DFT results

compound & symmetry & system & method & mixing energy [meV/atom] & interaction parameter [eV per shared site] & density [g/cm³] & volume above Vegard's law [%] \\
\hline
SrZr$_{0.5}$Sn$_{0.5}$O$_3$ & No. 62 & random solid solution & r2SCAN & -7.9 & -0.159 & 5.88 & 0.1 \\
LaPd0.25Ni0.75Ge2 & Cmcm & random alloy & r2SCAN & 0.4 & 0.009 & 7.44 & 0.0 \\